Simulation summary

Crystal; Symmetry; Theory; Result
La6PtAu5; Immm; r2SCAN meta-GGA; "field gradient Vzz (Pt) 3.52 ×10²¹ V/m²; field gradient's asymmetry (Pt) 0.61"
Ge4Te2SeS; Fmm2; r²SCAN+rVV10; field gradient Vzz (Te) 3.40 ×10²¹ V/m²
NiPd14Au; Amm2; r2SCAN meta-GGA; "field gradient Vzz (Ni) 0.60 ×10²¹ V/m²; field gradient's asymmetry (Ni) 0.44; quadrupole coupling size (Ni) 2.36 MHz; highest NQR line (Ni) 1.22 MHz; field gradient Vzz (Au) 5.15 ×10²¹ V/m²; field gradient's asymmetry (Au) 0.61"
La4IrTe2S; P2/m; r²SCAN+rVV10; "field gradient Vzz (Ir) -43.6 ×10²¹ V/m²; field gradient's asymmetry (Ir) 0.23; quadrupole coupling size (Ir) 861 MHz; highest NQR line (Ir) 434 MHz"
Ru5Pt; Amm2; r2SCAN meta-GGA; "field gradient Vzz (Pt) 2.94 ×10²¹ V/m²; field gradient's asymmetry (Pt) 0.29"
Mn2CoAu; P4/mmm; r2SCAN meta-GGA; "field gradient Vzz (Au) -21.7 ×10²¹ V/m²; field gradient's asymmetry (Au) 0.00; quadrupole coupling size (Au) 288 MHz; highest NQR line (Au) 144 MHz"
YAuSe2; P-421m; r2SCAN meta-GGA; "field gradient Vzz (Au) 9.87 ×10²¹ V/m²; field gradient's asymmetry (Au) 0.00; quadrupole coupling size (Au) 131 MHz; highest NQR line (Au) 65.3 MHz"
BaPtAuSb2; P21/m; r²SCAN+rVV10; "field gradient Vzz (Pt) -8.24 ×10²¹ V/m²; field gradient's asymmetry (Pt) 1"
Ca2PtSn2; C2/m; r2SCAN meta-GGA; "field gradient Vzz (Pt) 17.5 ×10²¹ V/m²; field gradient's asymmetry (Pt) 0.23"
LaPtAuCd2; I4mm; r2SCAN meta-GGA; "field gradient Vzz (Au) -29.5 ×10²¹ V/m²; field gradient's asymmetry (Au) 0.00; quadrupole coupling size (Au) 390 MHz; highest NQR line (Au) 195 MHz"
Au2BiAs; R-3m; r2SCAN meta-GGA; "field gradient Vzz (Au) 3.82 ×10²¹ V/m²; field gradient's asymmetry (Au) 0.00; quadrupole coupling size (Au) 50.6 MHz; highest NQR line (Au) 25.3 MHz"
Ce6B2C3Br3; P2/m; r2SCAN meta-GGA; "field gradient Vzz (B) -1.59 ×10²¹ V/m²; field gradient's asymmetry (B) 0.14; quadrupole coupling size (B) 1.56 MHz; highest NQR line (B) 0.784 MHz"
AcRuIrGe2; I-4m2; r2SCAN meta-GGA; "field gradient Vzz (Ru) -1.29 ×10²¹ V/m²; quadrupole coupling size (Ru) 14.3 MHz; highest NQR line (Ru) 4.29 MHz"
Rh2IrPt2; Immm; r2SCAN meta-GGA; "field gradient Vzz (Pt) -1.74 ×10²¹ V/m²; field gradient's asymmetry (Pt) 0.92"
CsNaHg2I6; R-3; r²SCAN+rVV10; "field gradient Vzz (Hg) 51.4 ×10²¹ V/m²; field gradient's asymmetry (Hg) 0.00; quadrupole coupling size (Hg) 481 MHz; highest NQR line (Hg) 241 MHz"
LaIrSn3; I4mm; r2SCAN meta-GGA; "field gradient Vzz (La) 0.01 ×10²¹ V/m²; field gradient Vzz (Ir) -8.59 ×10²¹ V/m²; field gradient's asymmetry (Ir) 0.00; quadrupole coupling size (Ir) 170 MHz; highest NQR line (Ir) 84.8 MHz"